DFT results

With DFT-r2SCAN, we obtain for Th2TiC2Se2 (I4/mmm) a mass per unit volume of 8.67 g cm⁻³, a formation energy with respect to competing phases of 94 meV per atom, a cohesive energy (E_coh) of 6.55 eV/atom and a total density of states (TDOS) at EF of 0.15 per eV per atom.
With r²SCAN+rVV10, we obtain for the Ta4Er3Ho3B20(512) surface (Cmmm, orthorhombic) an electron work function of 3.78 eV.
With r²SCAN+rVV10, we obtain for Na2InGaGe4N8 (P1) a ΔEf of -0.36 eV/atom.
With DFT-r2SCAN, we obtain for Mn2Os3Si (Cmcm) an average volume per atom of 13.1 A^3/atom.